Calculations on the bcc Mo(110)/Ta-terminated rocksalt TaN(111)/bcc Mo(110) heterostructure with a TaN thickness of 15 atomic planes (stack listed bottom to top, 6:5:6 surface unit cells, maximum strain 0.9%, twist between close-packed rows of successive crystals 19° then 19°) with r²SCAN (remark: an idealized interface; a layer is distorted or partly rebuilt) yield a net Bader charge per unit area of the lower Mo of -1.9 e/nm², a total Bader net charge of the TaN divided by cross-sectional area of 3.7 e/nm² and a net Bader charge per unit area of the upper Mo of -1.9 e/nm².

With r²SCAN, we obtain for the bcc Mo(001) / Al-terminated CsCl-type NiAl(001) junction (listed from the bottom up, matched at 4:5 surface cells, strained by up to 0.8%, each crystal's close-packed rows turned from the last one's by 27°) (remark: an idealized interface) a net Bader charge per unit area of the lower Mo of -4.4 e/nm² and a net Bader charge per unit area on the top NiAl of 4.4 e/nm².